Crystal, Symmetry, Functional, Remark, Energy of mixing from AuIn2 and AuPd2 in the Fm-3m structure [meV/atom]
cubic PdIn7Au4, "P-43m, No. 215", OFR2, doubtful: the cell and its end members may not have kept one structure, -42.47